Calculations on CsCl-type CaHg (Pm-3m) with PET-OMAD-S (machine-learned potential) yield a VRH shear modulus G of 22.11 GPa, an isotropic Young's modulus in the Voigt–Reuss–Hill (VRH) scheme of 55.79 GPa, an elastic stiffness c11 of 60.46 GPa, an elastic stiffness c12 of 28.28 GPa, an elastic stiffness c44 of 27.36 GPa and a ν (Hill average) of 0.262.
With DFT-PBEsol, we obtain for B1 barium telluride a VRH shear modulus G of 17.79 GPa, an isotropic Young's modulus in the Voigt–Reuss–Hill (VRH) scheme of 45.06 GPa, an elastic stiffness c11 of 78.55 GPa, an elastic stiffness c12 of 8.97 GPa, an elastic stiffness c44 of 10.95 GPa and a ν (Hill average) of 0.267.